According to RPBE on rescaled PBEsol geometries, the solute In on the (0001) surface of Ru (P63/mmc) (unreconstructed, with the A step (close-packed, with a square microfacet), on the vicinal (01-19) surface with terraces 10.5 Å wide on average, between A and B steps in turn, one In per 8.1 Å of step) (remark: not checked against measurements) has an energetic preference for the best step site over the best terrace site (positive for accumulation at steps) of 0.26 eV, a step energy change Δβ per unit length (In moved from terrace to step) of -32 meV/Å, a dilute-limit Boltzmann estimate of log10(best step site occupancy/best terrace site occupancy) at 25 °C of 4.4, a dilute-limit Boltzmann estimate of log10(best step site occupancy/best terrace site occupancy) at 200 °C of 2.8 and a dilute-limit Boltzmann estimate of log10(best step site occupancy/best terrace site occupancy) at 400 °C of 2.0.

At the RPBE on rescaled PBEsol geometries level, atomic fluorine adsorbed on the (111) surface of Cu (Fm-3m, no. 225) (unreconstructed, with the B step (close-packed, with a triangular microfacet), on the vicinal (332) surface with terraces 11.7 Å wide, one F per 7.6 Å of step) (remark: not checked against measurements) shows an energetic preference for the best step site over the best terrace site (positive for accumulation at steps) of 0.34 eV, a step energy change Δβ per unit length (F moved from terrace to step) of -43 meV/Å, a dilute-limit Boltzmann estimate of log10(best step site occupancy/best terrace site occupancy) at 25 °C of 5.7, a dilute-limit Boltzmann estimate of log10(best step site occupancy/best terrace site occupancy) at 200 °C of 3.6 and a dilute-limit Boltzmann estimate of log10(best step site occupancy/best terrace site occupancy) at 400 °C of 2.5.

At the r2SCAN+rVV10 on rescaled PBEsol geometries level, atomic hydrogen adsorbed on the (110) surface of Mo (Im-3m, no. 229) (unreconstructed, with the step along [1-11], on the vicinal (5 4 -1) surface with terraces 11.5 Å wide, one H per 8.1 Å of step) (remark: not checked against measurements) shows an energetic preference for the best step site over the best terrace site (positive for accumulation at steps) of 0.09 eV, a step energy change Δβ per unit length (H moved from terrace to step) of -12 meV/Å, a dilute-limit Boltzmann estimate of log10(best step site occupancy/best terrace site occupancy) at 25 °C of 1.6, a dilute-limit Boltzmann estimate of log10(best step site occupancy/best terrace site occupancy) at 200 °C of 1.0 and a dilute-limit Boltzmann estimate of log10(best step site occupancy/best terrace site occupancy) at 400 °C of 0.7.